tetragonal silver aluminum lead telluride (AgAlPbTe4) in I-4, #82 by HSE06 (remark: doubtful) → calculated band-gap energy 0.37 eV
Pt2Si in I4/mmm, +1.2% biaxial strain in the (100) plane by PBEsol → density of states within about 0.2 eV of the Fermi energy 0.246 states/eV per atom, average Fermi velocity 10.83 10⁵ m/s, total energy per atom referenced to zero strain 3.079 meV/atom, average of the two in-plane principal stresses (tension taken as positive) 2.656 GPa